DFT results

Within r2SCAN, a Ga atom (bonded to 4 O at 1.79 to 1.86 Å) in amorphous InGaZnO$_{4}$ with a low mass density of 5.53 g cm⁻³ (melt-quench model no. 7, without defects) (remark: such values missed their lab check; a learned potential made the glass; the sign means little, as η is near 1) is found to have a nuclear quadrupole coupling constant C_Q of ⁷¹Ga of 18.5 MHz and an electric field gradient asymmetry parameter of 0.93.